Simulation summary

SnTaTi6 [Amm2, orthorhombic] / r2SCAN / average Bader volume per Ti atom: 14.1 Å³ / average Bader volume per Ta atom: 29.6 Å³ / average Bader volume per Sn atom: 27.7 Å³
AsGePd4 [Pnma, orthorhombic] / r2SCAN / average Bader volume per Pd atom: 16.0 Å³ / average Bader volume per Ge atom: 12.4 Å³ / average Bader volume per As atom: 15.7 Å³
CaPd5Sn3 [Cmcm] / r2SCAN / average Bader volume per Ca atom: 16.4 Å³ / average Bader volume per Pd atom: 20.5 Å³ / average Bader volume per Sn atom: 22.9 Å³
KMgRhCl6 [P312] / r2SCAN+rVV10 / average Bader volume per K atom: 21.7 Å³ / average Bader volume per Mg atom: 5.4 Å³ / average Bader volume per Rh atom: 13.2 Å³ / average Bader volume per Cl atom: 30.5 Å³
NaO4PaSr [Imma, orthorhombic] / r2SCAN / average Bader volume per Na atom: 11.1 Å³ / average Bader volume per Sr atom: 17.7 Å³ / average Bader volume per Pa atom: 16.7 Å³ / average Bader volume per O atom: 20.1 Å³
CeCoCr2O8 [Cm, monoclinic] / r2SCAN+U / average Bader volume per Ce atom: 18.7 Å³ / average Bader volume per Co atom: 8.9 Å³ / average Bader volume per Cr atom: 7.5 Å³ / average Bader volume per O atom: 15.4 Å³
NiO2Rb3 [P41212, tetragonal] / r2SCAN / average Bader volume per Rb atom: 27.0 Å³ / average Bader volume per Ni atom: 26.2 Å³ / average Bader volume per O atom: 18.1 Å³
Ba3In9Mg2 [Immm, orthorhombic] / r2SCAN / average Bader volume per Ba atom: 28.8 Å³ / average Bader volume per Mg atom: 10.6 Å³ / average Bader volume per In atom: 33.5 Å³
Ca2Ni4ZnP3 [P-4m2] / r2SCAN / average Bader volume per Ca atom: 12.2 Å³ / average Bader volume per Ni atom: 13.1 Å³ / average Bader volume per Zn atom: 13.2 Å³ / average Bader volume per P atom: 18.3 Å³
At2CsO6Rb [Pm, monoclinic] / r2SCAN / average Bader volume per Cs atom: 30.7 Å³ / average Bader volume per Rb atom: 24.9 Å³ / average Bader volume per At atom: 16.4 Å³ / average Bader volume per O atom: 16.2 Å³
B6Nb2Ta [P6/mmm, hexagonal] / r2SCAN / average Bader volume per Ta atom: 11.4 Å³ / average Bader volume per Nb atom: 11.3 Å³ / average Bader volume per B atom: 8.1 Å³
Ir2Zn [Cm] / r2SCAN / average Bader volume per Ir atom: 15.8 Å³ / average Bader volume per Zn atom: 10.3 Å³